r²SCAN+rVV10 predicts that La3AuGeSe7 (P63) (at 600 K) has a lattice thermal conductivity within one 100 nm grain (a) of 0.60 W/(m K), a lattice thermal conductivity within one 100 nm grain (b) of 0.60 W/(m K) and a lattice thermal conductivity within one 100 nm grain (c) of 0.85 W/(m K).

r²SCAN+U gives NaMnCrF₆ (P321, no. 150) (600 K) a lattice thermal conductivity within one 100 nm grain (a) of 1.4 W/(m K), a lattice thermal conductivity within one 100 nm grain (b) of 1.4 W/(m K) and a lattice thermal conductivity within one 100 nm grain (c) of 1.0 W/(m K).

r²SCAN predicts that Ba₃Si₆O₁₂N₂ (P3̄, no. 147) (300 K) has a lattice thermal conductivity within one 100 nm grain (a) of 2.9 W/(m K), a lattice thermal conductivity within one 100 nm grain (b) of 2.9 W/(m K) and a lattice thermal conductivity within one 100 nm grain (c) of 1.4 W/(m K).

r²SCAN gives LiYF₄ (I4₁/a, no. 88) (600 K) a lattice thermal conductivity within one 100 nm grain (a) of 2.3 W/(m K), a lattice thermal conductivity within one 100 nm grain (b) of 2.3 W/(m K) and a lattice thermal conductivity within one 100 nm grain (c) of 2.9 W/(m K).

r²SCAN+rVV10 predicts that Ba₈SrSb₆ (R3̄, no. 148) (300 K) has a lattice thermal conductivity within one 100 nm grain (a) of 0.73 W/(m K), a lattice thermal conductivity within one 100 nm grain (b) of 0.73 W/(m K) and a lattice thermal conductivity within one 100 nm grain (c) of 0.70 W/(m K).

r²SCAN+rVV10 predicts that Sr₅CaTe₆ (C2/m, no. 12) (600 K) has a lattice thermal conductivity within one 100 nm grain (a) of 2.6 W/(m K), a lattice thermal conductivity within one 100 nm grain (b) of 2.4 W/(m K) and a lattice thermal conductivity within one 100 nm grain (c) of 2.6 W/(m K).

r²SCAN+rVV10 predicts that Ba₂MgBi₂ (Cmc2₁, no. 36) (600 K) has a lattice thermal conductivity within one 100 nm grain (a) of 0.83 W/(m K), a lattice thermal conductivity within one 100 nm grain (b) of 0.44 W/(m K) and a lattice thermal conductivity within one 100 nm grain (c) of 0.55 W/(m K).

r²SCAN+rVV10 gives Ba3NbP3O (Pnma) (at 600 K) a lattice thermal conductivity within one 100 nm grain (a) of 1.1 W/(m K), a lattice thermal conductivity within one 100 nm grain (b) of 1.1 W/(m K) and a lattice thermal conductivity within one 100 nm grain (c) of 0.61 W/(m K).

r²SCAN predicts that Aurivillius-phase CaBi₂Ta₂O₉ (Cmc2₁, no. 36) (300 K) has a lattice thermal conductivity within one 100 nm grain (a) of 0.83 W/(m K), a lattice thermal conductivity within one 100 nm grain (b) of 1.8 W/(m K) and a lattice thermal conductivity within one 100 nm grain (c) of 1.8 W/(m K).

r²SCAN predicts that PbSb2O6-type SrSb₂O₆ (600 K) has a lattice thermal conductivity within one 100 nm grain (a) of 5.0 W/(m K), a lattice thermal conductivity within one 100 nm grain (b) of 5.0 W/(m K) and a lattice thermal conductivity within one 100 nm grain (c) of 1.9 W/(m K).

r²SCAN+rVV10 predicts that AuAlTe (C2/m) (at 300 K) (remark: metallic, and in good metals electrons carry most of the heat; the lattice part leaves out scattering by electrons, so may be too high) has a lattice thermal conductivity within one 100 nm grain (a) of 3.3 W/(m K), a lattice thermal conductivity within one 100 nm grain (b) of 4.5 W/(m K) and a lattice thermal conductivity within one 100 nm grain (c) of 1.6 W/(m K).

r²SCAN gives MnPdTiSe₄ (Cm, no. 8) (300 K) (remark: metallic, and in good metals electrons carry most of the heat; the lattice part leaves out scattering by electrons, so may be too high) a lattice thermal conductivity within one 100 nm grain (a) of 0.76 W/(m K), a lattice thermal conductivity within one 100 nm grain (b) of 1.3 W/(m K) and a lattice thermal conductivity within one 100 nm grain (c) of 0.66 W/(m K).

r²SCAN predicts that ZnBeSe₂ (Cm, no. 8) (600 K) has a lattice thermal conductivity within one 100 nm grain (a) of 3.6 W/(m K), a lattice thermal conductivity within one 100 nm grain (b) of 5.4 W/(m K) and a lattice thermal conductivity within one 100 nm grain (c) of 4.0 W/(m K).

r²SCAN+U gives ZnFe(CO₃)₂ (P1̄, no. 2) (600 K) a lattice thermal conductivity within one 100 nm grain (a) of 2.9 W/(m K), a lattice thermal conductivity within one 100 nm grain (b) of 2.9 W/(m K) and a lattice thermal conductivity within one 100 nm grain (c) of 2.5 W/(m K).

r²SCAN predicts that TiPN₃ (Amm2, no. 38) (600 K) has a lattice thermal conductivity within one 100 nm grain (a) of 13 W/(m K), a lattice thermal conductivity within one 100 nm grain (b) of 8.2 W/(m K) and a lattice thermal conductivity within one 100 nm grain (c) of 3.8 W/(m K).

r²SCAN+rVV10 predicts that EuIBr (Pnma, no. 62) (600 K) has a lattice thermal conductivity within one 100 nm grain (a) of 0.45 W/(m K), a lattice thermal conductivity within one 100 nm grain (b) of 0.44 W/(m K) and a lattice thermal conductivity within one 100 nm grain (c) of 0.42 W/(m K).

r²SCAN+U gives Li₂CoW₂O₈ (P1̄, no. 2) (600 K) a lattice thermal conductivity within one 100 nm grain (a) of 2.5 W/(m K), a lattice thermal conductivity within one 100 nm grain (b) of 2.2 W/(m K) and a lattice thermal conductivity within one 100 nm grain (c) of 2.1 W/(m K).

r²SCAN+rVV10 predicts that Ga₂Se₃ (I4₁md, no. 109) (300 K) has a lattice thermal conductivity within one 100 nm grain (a) of 1.7 W/(m K), a lattice thermal conductivity within one 100 nm grain (b) of 1.7 W/(m K) and a lattice thermal conductivity within one 100 nm grain (c) of 1.1 W/(m K).

r²SCAN+U gives Cr(BF₄)₂ (C2/c, no. 15) (300 K) a lattice thermal conductivity within one 100 nm grain (a) of 0.89 W/(m K), a lattice thermal conductivity within one 100 nm grain (b) of 0.56 W/(m K) and a lattice thermal conductivity within one 100 nm grain (c) of 0.93 W/(m K).

r²SCAN+rVV10 gives NaAcS₂ (I4₁/amd, no. 141) (300 K) a lattice thermal conductivity within one 100 nm grain (a) of 1.6 W/(m K), a lattice thermal conductivity within one 100 nm grain (b) of 1.6 W/(m K) and a lattice thermal conductivity within one 100 nm grain (c) of 0.76 W/(m K).

r²SCAN+rVV10 predicts that ThCl₄ (I4₁/a, no. 88) (600 K) has a lattice thermal conductivity within one 100 nm grain (a) of 0.62 W/(m K), a lattice thermal conductivity within one 100 nm grain (b) of 0.62 W/(m K) and a lattice thermal conductivity within one 100 nm grain (c) of 1.2 W/(m K).

r²SCAN+U gives monoclinic La₂ZnMnO₆ (300 K) a lattice thermal conductivity within one 100 nm grain (a) of 2.7 W/(m K), a lattice thermal conductivity within one 100 nm grain (b) of 2.4 W/(m K) and a lattice thermal conductivity within one 100 nm grain (c) of 2.6 W/(m K).

r²SCAN gives BaTiN₂ (P4/nmm, no. 129) (600 K) a lattice thermal conductivity within one 100 nm grain (a) of 4.2 W/(m K), a lattice thermal conductivity within one 100 nm grain (b) of 4.2 W/(m K) and a lattice thermal conductivity within one 100 nm grain (c) of 2.4 W/(m K).

r²SCAN predicts that Mg₃Ta₂O₈ (Cmce, no. 64) (600 K) has a lattice thermal conductivity within one 100 nm grain (a) of 3.4 W/(m K), a lattice thermal conductivity within one 100 nm grain (b) of 2.6 W/(m K) and a lattice thermal conductivity within one 100 nm grain (c) of 3.2 W/(m K).